DFT results

SiO2(101) (α-cristobalite, 4.9 single silanols/nm²), band of the antisymmetric Ir-C stretch of CH bonded to two C and Ir (mixed with the skeletal bend at CH bonded to two C and Ir; rock of CH2 bonded to two C; the higher in wavenumber of 2 such; 2 modes per cell) at the reacting site after the step O-H* + Ir(EtCp)(cod) → O-Ir(cod)* + EtCpH (cod = 1,5-cyclooctadiene), computational cell 1.6 nm² in area by DFT-PBEsol (remark: such values missed their lab check in r2SCAN+rVV10; another conformer than in r2SCAN+rVV10; the product may have lower forms) → harmonic wavenumber (intensity-weighted mean) 503 cm-1